Calculated properties

Al2C2Ta3Ti [P3m1, #156], neutral Ta vacancy (V_Ta) (site 2 of 3), 32 atoms per supercell, pure elements as reference / r²SCAN (remark: doubtful) / defect formation enthalpy ΔH_f 3.7 eV
Cl2Li5N (11-20) [R-3m, #166], d_slab = 5.4 Å / r²SCAN / valence band maximum below the vacuum level 3.2 eV
In3Al2P2As3 [Cm], neutral Al vacancy (site 2 of 2), 30-atom cell / HSEsol (remark: doubtful: the moment doesn't fit the electron count, so bands are partly filled on this k-mesh) / theoretical widest band gap in the vicinity of the Fermi level 0.574 eV / theoretical highest occupied to lowest unoccupied eigenvalue gap 0.000 eV / total spin moment m_s of the cell 2 Bohr magnetons / largest atomic spin magnetic moment 0.259 Bohr magnetons
InLa2Ni2 (100) [P4/mbm, #127], d_slab = 11.3 Å / PBEsol / workfunction 2.7 eV